{"compound": "HfN4TiV2", "space_group": "R3m", "system": "(11-20)-oriented surface, 4.5 Å thick film", "method": "HSE06", "calculated band gap [eV]": 0.0}
{"compound": "Au6InSb", "space_group": "Pmm2", "method": "HSE06", "calculated band gap [eV]": 0.0}
{"compound": "AlCoCu2", "space_group": "C2/m", "system": "(010)-oriented surface, 6.7 Å thick film", "method": "r²SCAN+rVV10", "calculated band gap [eV]": 0.0}
{"compound": "CaRb2S4Zn2", "space_group": "C2/m", "system": "(010)-oriented surface, 7.9 Å thick film", "method": "N12-SX", "calculated band gap [eV]": 2.5}
{"compound": "InLiNbRh", "space_group": "F-43m", "method": "DD-PBE0", "calculated band gap [eV]": 0.7}
{"compound": "BaPPd", "space_group": "I4_1md", "system": "(110)-oriented surface, 12.4 Å thick film", "method": "HSE12", "calculated band gap [eV]": 0.0}
{"compound": "K2S4SrZn2", "space_group": "C2/m", "system": "(010)-oriented surface, 8.0 Å thick film", "method": "PBEsol+D3(BJ)", "calculated band gap [eV]": 1.7}
{"compound": "AgCu3S2Se4Si2", "space_group": "P1", "method": "r²SCAN0", "calculated band gap [eV]": 2.9}
{"compound": "AlNi5", "space_group": "P-62m", "system": "(10-10)-oriented surface, 11.2 Å thick film", "method": "HISS", "calculated band gap [eV]": 0.0}
{"compound": "AlAu2", "system": "slab cut parallel to the (110) plane, thickness of about 8 Å, with substitution of the outermost Al by In", "method": "HSE06", "calculated band gap [eV]": 0.0}
{"compound": "La3Ni4Si2", "space_group": "C2/m", "system": "(010)-oriented surface, 8.0 Å thick film", "method": "r2SCAN", "calculated band gap [eV]": 0.0}
{"compound": "O6RuSb2Sr3", "space_group": "P-3m1", "method": "PBEsol", "calculated band gap [eV]": 0.0}
{"compound": "AlIn4PSb4", "space_group": "Imm2", "system": "(100)-oriented surface, 8.9 Å thick film", "method": "HSE06", "calculated band gap [eV]": 1.4}
{"compound": "BrCsHgI2", "space_group": "P2_1/m", "system": "(100)-oriented surface, 7.8 Å thick film", "method": "HISS", "calculated band gap [eV]": 4.0}
{"compound": "CuInPd2", "space_group": "P3m1", "method": "HSE06", "calculated band gap [eV]": 0.0}
{"compound": "AlIn4P2Sb3", "space_group": "C2", "system": "(100)-oriented surface, 14.6 Å thick film", "method": "HSE12s+SOC", "calculated band gap [eV]": 1.2}
{"compound": "BrClHNa", "space_group": "Cm", "system": "(010)-oriented surface, 8.8 Å thick film", "method": "HSE06", "calculated band gap [eV]": 5.5}
{"compound": "AsB4P3", "space_group": "P3m1", "system": "(11-20)-oriented surface, 4.8 Å thick film", "method": "HSE06", "calculated band gap [eV]": 0.9}
{"compound": "TlIn2WO3F3", "space_group": "R3", "method": "r²SCANh", "calculated band gap [eV]": 2.9}
{"compound": "LaP2Sb", "space_group": "Cm", "system": "(010)-oriented surface, 11.9 Å thick film", "method": "r2SCAN", "remark": "doubtful: the cells may differ in a second way, such as a distortion that only some of them made, so their differences needn't come from the stated change", "calculated band gap [eV]": 0.2}
{"compound": "LaO2", "space_group": "C2/m", "system": "(010)-oriented surface, 10.2 Å thick film", "method": "r2SCAN", "calculated band gap [eV]": 3.0}
{"compound": "In6S12SeTe2", "space_group": "I4/m", "method": "mBJ", "calculated band gap [eV]": 2.2}
{"compound": "Al3FeSi2Zr3", "space_group": "P-62m", "system": "(10-10)-oriented surface, 11.4 Å thick film", "method": "HSE06", "calculated band gap [eV]": 0.0}
{"compound": "yttrium tantalate (YTaO4)", "space_group": "Pmn2_1", "method": "PBEsol", "calculated band gap [eV]": 3.1, "observed": "YTaO4 (phase not stated): optical gap 5.0 eV (luminescence excitation spectrum)"}
{"compound": "Sc4PtCu2Al", "space_group": "R-3m", "system": "(11-20) surface, 9.2 Å film", "method": "HSE06", "calculated band gap [eV]": 0.0}
{"compound": "SbSrY", "space_group": "I4/mmm", "system": "(001)-oriented surface, 8.6 Å thick film", "method": "PBEsol", "calculated band gap [eV]": 0.0}
{"compound": "BeSe2Zn", "space_group": "Pmc2_1", "system": "(010)-oriented surface, 19.8 Å thick film", "method": "r²SCAN+D3(BJ)", "calculated band gap [eV]": 3.0}
{"compound": "Cd4HgSeTe4", "space_group": "Cm", "method": "r²SCAN0", "calculated band gap [eV]": 1.7}
{"compound": "BeCdO2", "space_group": "I-42d", "system": "(110)-oriented surface, 8.2 Å thick film", "method": "r2SCAN", "calculated band gap [eV]": 2.1}
{"compound": "IO6PbSc", "space_group": "P312", "method": "r2SCAN", "calculated band gap [eV]": 2.4}
{"compound": "Ag2CuNTe4", "space_group": "P-421m", "method": "PBEsol", "calculated band gap [eV]": 0.0}
{"compound": "GeNiZr", "space_group": "P4/nmm", "method": "HSEsol", "calculated band gap [eV]": 0.0}